DFT results

- ordered Mg₀.₅Zn₂.₅Hf₂(110) in P4/mmm, slab thickness = 9.1 Å: GGA-PBEsol density of states within about 0.2 eV of the Fermi level 0.833 states/eV per atom
- Zr₄NbGa₃(101) in I4/mcm, slab thickness = 11.7 Å: r2SCAN+SOC (remark: doubtful: it includes the strain energy of another functional's geometry) surface energy 1.90 J/m2
- Ruddlesden-Popper Ba₂ZrO₄(100), slab thickness = 8.3 Å: r²SCAN calculated band gap 3.23 eV
- Pt4NiCo5 in Cmmm: HSE formation energy -0.45 eV/atom
- Zr₆IrTe₂ in P31m: vdW-DF2 density of states within about 0.4 eV of the Fermi level 0.746 states/eV per atom
- Ba8Mg in I4/mmm, (100) surface, 14.2 Å film: GGA-PBEsol surface energy 0.35 J/m2
- Ti3PdNi2 in P4/mmm, (101) surface, 10.8 Å film: HSE work function 4.05 eV
- Fe₄Co₃(100) in I4/mmm, slab thickness = 7.0 Å: LDA net magnetic moment 2.34 μB/atom
- LiSnBr₃ in P1̄: N12 calculated widest gap near the Fermi level 2.578 eV, calculated gap between filled and empty levels 2.578 eV
- Lu₂GeSiO₇ in Cm, neutral interstitial hydrogen atom, calculated in a cell of 33 atoms: DD-RSH-CAM calculated widest gap near the Fermi level 4.360 eV, calculated gap between filled and empty levels 2.989 eV, net spin moment of the cell 1 μB, largest spin moment on one atom 0.198 μB
- YIr₂ in P6₃/mmc, tantalum-on-yttrium substitution, doped with 8.33% tantalum: HSE density of states within about 0.4 eV of the Fermi level 0.445 states/eV per atom
- Ta₄Mo₂C₅ in C2: HSE density of states within about 0.4 eV of the Fermi level 0.318 states/eV per atom